{"formula": "TaW3", "sg": "Fm-3m", "case": "(211) surface", "xc": "r²SCAN+rVV10", "work function [eV]": 4.28}
{"formula": "KNi2P4(110)", "sg": "I4/mmm, tetragonal", "case": "no spin", "xc": "r2SCAN", "work function [eV]": 3.32}
{"formula": "Pt2NiAl", "sg": "P4/mmm", "case": "(212) surface", "xc": "r²SCAN+rVV10", "work function [eV]": 4.86}
{"formula": "2H-niobium ditelluride(0001)", "xc": "r²SCAN+rVV10", "work function [eV]": 5.19}